Computed values

compound, space group, case, theory, volume [Å³/atom]
MgSe, #160, [1-100] axis strained uniaxially by +1%, SCAN+rVV10, 26.0
Cd4Zn2SeTe5, #156, under biaxial strain of -1.5% in the (0001) plane, DFT (PBEsol), 30.4